Calculated properties

At the PBEsol on r2SCAN geometries level, the recoil ejection of H from the surface of (2×1)-reconstructed Si0.5Ge0.5(100) surface with one H bonded to each dimer atom and 0.8 HF per nm² added afterward (PKA: outermost H with 1 H–Ge bond to the surface, direction: outward normal, cell: 1.22 nm², temperature: 0 K) (remark: not checked against measurements) shows an unrelaxed removal energy of neutral H (all atoms fixed) of 3.17 eV.
According to HSE06 on r2SCAN geometries, an O atom (bonded to 1 Ga and 2 Zn; 3.42 Å from the defect) at interstitial H (charge -1; as a hydroxyl; nearest metals Ga at 2.2 Å, Zn at 2.4 Å, Ga at 2.4 Å, In at 2.9 Å and Ga at 3.0 Å) in amorphous InGaZnO4 (remark: such values missed their lab check; a learned potential made the glass; metals trap two of the electrons, and in HSE06 such forms are almost never as stable as charge +1; includes a lasting rearrangement of the glass) has a ¹⁷O C_Q of 5.54 MHz.
At the r²SCAN level, substitutional Sb neighboring the N interstitial in diamond cubic Si (Fd-3m) (charge +1, Cs symmetry, local vibrational mode: the highest of 2) shows a change in harmonic vibrational frequency on ¹⁵N labelling of the ¹⁴N atom of the defect of -23.2 cm⁻¹.
At the r2SCAN-D4//ωB97X-D3(BJ) level, the gas-phase ion-pair formation e⁻ + tBuCOOH → tBu⁺ + HOCO⁻ + e⁻ (parent molecule: pivalic acid) (remark: not checked against measurements) shows a thermodynamic threshold energy at 0 K of 8.97 eV.
At the rev-vdW-DF2 level, the Al/Ni-terminated NiAl(110) surface with adsorbed Al(CH3CH(CH2)CH3)3Cl shows a net Bader charge of the adsorbate of -0.84 e, an adsorption-induced work function change at a coverage of one adsorbate per 1.64 nm² of -0.39 eV and an ω_max of the adsorbate (harmonic) of 3008 cm⁻¹.
At the RPBE level, Ir on Al's site in CuAl2 (I4/mcm) (remark: not checked against measurements) shows an E_f − E_f,min for Ir sites, Cu-rich limit bounded by zero native defect formation energy of 0.85 eV, an E_f − E_f,min for Ir sites, Al-rich limit bounded by zero native defect formation energy of 1.98 eV and a formation energy relative to the most stable Ir site, at the midpoint of the chemical potential range of 1.42 eV.
According to LDA, polar orthorhombic (Pca21) HfO2 ((111) film, 0% biaxial strain, homogeneous switching via Pbcm with O crossing the cation planes) (remark: not checked against measurements) has a polarization switching barrier of 171.7 meV per formula unit and a spontaneous polarization Ps (half the switched charge along c) of 67.4 μC cm⁻².
According to scalar-relativistic r2SCAN, an isolated pair of neutral Cl and Lu atoms (lowest electronic state found, the interaction energy over the bare nuclei's repulsion) (remark: not checked against measurements) has a V(r)/[Z₁Z₂e²/(4πε₀r)] at a separation of 0.7 Å of 0.0211, a V(r)/[Z₁Z₂e²/(4πε₀r)] at a separation of 0.8 Å of 0.0149, a V(r)/[Z₁Z₂e²/(4πε₀r)] at a separation of 0.9 Å of 0.0104, a V(r)/[Z₁Z₂e²/(4πε₀r)] at a separation of 1 Å of 0.00728, a V(r)/[Z₁Z₂e²/(4πε₀r)] at a separation of 1.1 Å of 0.00517 and a V(r)/[Z₁Z₂e²/(4πε₀r)] at a separation of 1.2 Å of 0.00370.
According to PBEsol ΔSCF on r2SCAN+rVV10 geometries, a surface Si atom (bonded to 4 O, and to C of the adsorbate; 1.4 Å below the adsorbate-free surface's top heavy atom) beside intact adsorbed (2,4-dimethylpentadienyl)(ethylcyclopentadienyl)ruthenium on dried amorphous SiO2, with strained, exposed Si and 1.4 free OH per nm² (coverage 0.69 per nm²) (remark: its lab check passed, but had no case like this; one small patch, and a learned potential made the glass; the surface is metastable, as it has a lower form) has a Si 2p3/2 core-level binding energy (CLBE, from the surface's pre-adsorption vacuum level, aligned to one measured peak) of 108.17 eV and a Si 2p3/2 binding energy shift relative to the substrate peak of -0.40 eV.
At the r2SCAN+rVV10 level, the removal of one surface atom as SiF4(g) on β-Si3N4(10-10) after N → 3 F substitution at 1.5 sites/nm² on the clean surface (1.32 nm² surface cell) (remark: not checked against measurements; a rebuilt layer, which a real surface needn't reach; an upper bound) shows an E_removal (easiest site found, any ligands from the surface) of 10.50 eV.
At the r²SCAN level, Bi segregated at the Σ5 (210)[001] symmetric tilt grain boundary in fcc Al (preferred segregation site, areal solute density 1/0.89 nm⁻²) shows a nearest Al neighbor distance of the Bi solute of 3.03 Å and a Voronoi polyhedral volume of the Bi solute atom of 21.7 Å3.
At the harmonic transition-state theory on rev-vdW-DF2 level, SiH3SiH* dissociation to SiH3* + SiH* over the Ru/Si-terminated CsCl-type RuSi(110) slab (remark: this method missed its lab check on barriers) shows a log10 of the backward rate constant in site⁻¹ s⁻¹ at 300 °C and unit coverages of 7.8.
According to ωB97M-V//ωB97X-D3(BJ), the gas-phase dissociation GaH2(OMe)⁻ → GaH2 + OCH3⁻ (remark: not checked against measurements) has a D(0 K) of 2.70 eV.
According to r2SCAN+rVV10, HfO2 in the centrosymmetric orthorhombic Pbcn structure with lanthanum and aluminum substituting for 6.25% and 6.25% of the cations, respectively, and charge-balancing vacancies at 3.12% of the oxygen positions (relaxed lattice parameters and positions (zero stress), one Hf28La2Al2O62 SQS, no configurational averaging) (remark: not checked against measurements; the polar phase is strongly distorted) has a total energy difference with respect to the polar Pca2_1 polymorph of 50.4 meV per formula unit.
At the RPBE on rescaled r2SCAN geometries level, the V_Ni–O complex in orthorhombic Ni2Si (Pnma) (minimum-energy site among the crystallographically distinct Ni positions) (remark: not checked against measurements; includes the vacancy's move to another kind of site) shows a base-10 logarithm of the number of vacancies per host atom needed to bind half of the oxygen atoms at 100 °C of -15.3, a base-10 logarithm of the number of vacancies per host atom needed to bind half of the oxygen atoms at 400 °C of -8.8 and a base-10 logarithm of the number of vacancies per host atom needed to bind half of the oxygen atoms at 800 °C of -5.8.
At the transition-state theory with Eckart tunneling on PBE0-D3(BJ)//ωB97X-D3(BJ) level, the gas-phase protolysis Rh(acac)3 + CH3OH → Rh(CH3O)(acac)2 + Hacac (Hacac: acetylacetone (enol), acac: acetylacetonate) (remark: the same calculation in ωB97M-V missed its lab check on rates; in ωB97M-V at 300 °C it's limited by the products' separation, so only an upper bound; a second search found a slower path, over a saddle) shows a log10 k_HPL at 100 °C (k in cm³/molecule/s) of -27.2, a log10 k_HPL at 200 °C (k in cm³/molecule/s) of -22.9, a log10 k_HPL at 300 °C (k in cm³/molecule/s) of -20.6 and a log10 k_HPL at 400 °C (k in cm³/molecule/s) of -19.4.